Calculated properties

formula; case; functional; remark; result
clean Ru(0001) surface; "reaction Ta(NMe2)5 → C10H29N5Ta* + H* (by C-H scission; Ta(NMe2)5 = pentakis(dimethylamido)tantalum) at a full inhibitor layer of aniline (bound by aniline → C6H6N* + ½ H2; 1.9 per nm²), less one molecule per cell,, 1.57 nm² cell"; r2SCAN+rVV10; -; "reacting C–H bond distance at the saddle point 1.67 angstrom; reacting H–Ru bond distance at the saddle point 1.76 angstrom; reacting C–Ru bond distance at the saddle point 2.62 angstrom"
bare C54-TiSi2(001); "reaction Hf(NMe2)4 → C8H23HfN4* + H* (by C-H scission; Hf(NMe2)4 = tetrakis(dimethylamido)hafnium) at a full inhibitor layer of butanethiol (bound by BuSH → C4H9S* + H*; 5.1 per nm²), 1.57 nm² cell"; r2SCAN+rVV10; "an unconfirmed saddle; the slab has a lower form"; "reacting C–H bond distance at the saddle point 2.06 angstrom; reacting H–Ti bond distance at the saddle point 2.03 angstrom; reacting C–Si bond distance at the saddle point 6.32 angstrom"
clean Cu(111) surface; "reaction Ru(EtCp)2 → C14H17Ru* + H* (by C-H scission; Ru(EtCp)2 = bis(ethylcyclopentadienyl)ruthenium) at a full inhibitor layer of hexafluoroacetylacetone (enol) (bound by Hhfac → C5HO2F6* + ½ H2; 2.7 per nm²), less one molecule per cell,, 1.48 nm² cell"; r2SCAN+rVV10; "an unconfirmed saddle; the inhibitors move aside, over an unknown barrier"; "reacting C–H bond distance at the saddle point 1.71 angstrom; reacting H–Cu bond distance at the saddle point 1.59 angstrom; reacting C–Cu bond distance at the saddle point 2.42 angstrom"
clean Mo(110) surface; "reaction Mo(PhEt)2 → C16H19Mo* + H* (by C-H scission; Mo(PhEt)2 = bis(ethylbenzene)molybdenum) at a full inhibitor layer of butanal (bound by butanal → C4H7O* + ½ H2; 5.9 per nm²), 1.54 nm² cell"; r2SCAN+rVV10; an unconfirmed saddle; "reacting C–H bond distance at the saddle point 1.83 angstrom; reacting H–Mo bond distance at the saddle point 2.14 angstrom; reacting C–Mo bond distance at the saddle point 2.49 angstrom"
clean Pt(111) surface; "reaction Ru(tmm)(CO)3 → C7H5O3Ru* + H* (by C-H scission; Ru(tmm)(CO)3 = tricarbonyl(trimethylenemethane)ruthenium) at a full inhibitor layer of (dimethylamino)trimethylsilane (bound by SiMe3(NMe2) → SiC5H14N* + ½ H2; 1.8 per nm²), 1.67 nm² cell"; r2SCAN+rVV10; the inhibitors move aside, over an unknown barrier; "reacting C–H bond distance at the saddle point 1.48 angstrom; reacting H–Pt bond distance at the saddle point 1.61 angstrom; reacting C–Pt bond distance at the saddle point 2.07 angstrom"
clean W(110) surface; "reaction Ru(tmm)(CO)3 → C7H5O3Ru* + H* (by C-H scission; Ru(tmm)(CO)3 = tricarbonyl(trimethylenemethane)ruthenium) at a full inhibitor layer of pyridine (bound by pyridine → C5H4N* + ½ H2; 4.7 per nm²), less one molecule per cell,, 1.48 nm² cell"; r2SCAN+rVV10; the inhibitors move aside, over an unknown barrier; "reacting C–H bond distance at the saddle point 1.56 angstrom; reacting H–W bond distance at the saddle point 1.82 angstrom; reacting C–W bond distance at the saddle point 2.32 angstrom"
clean Co(0001) surface; "reaction CoCp2 → C10H9Co* + H* (by C-H scission; CoCp2 = bis(cyclopentadienyl)cobalt) at a full inhibitor layer of aniline (bound by aniline → C6H6N* + ½ H2; 2.0 per nm²), 1.47 nm² cell"; r2SCAN+rVV10; "an unconfirmed saddle; the inhibitors move aside, over an unknown barrier"; "reacting C–H bond distance at the saddle point 1.58 angstrom; reacting H–Co bond distance at the saddle point 1.54 angstrom; reacting C–Co bond distance at the saddle point 1.94 angstrom"